Simulation summary

[GGA-PBEsol] La2Ru3Ge(11-23) (R-3m, #166): workfunction = 3.25 eV
[r²SCAN] Mg3Nb15Sn2(001) (P-4m2, #115): workfunction = 3.93 eV
[r²SCAN] NbVAs2 (P21/m), (011) surface: workfunction = 4.88 eV
[r²SCAN] W2MnB4 (Immm), (001) surface: workfunction = 4.90 eV
[r²SCAN] Ba2NiAs2(110) (Cmcm, #63), without spin polarization: workfunction = 1.71 eV
[r²SCAN] Sc2Co2In(201) (P4/mbm, #127): workfunction = 3.57 eV
[r²SCAN] LaRuH6 (P2/c), (010) surface: workfunction = 3.50 eV
[r²SCAN+rVV10] Cr3TeSe2(130) (Cmcm, #63): workfunction = 4.76 eV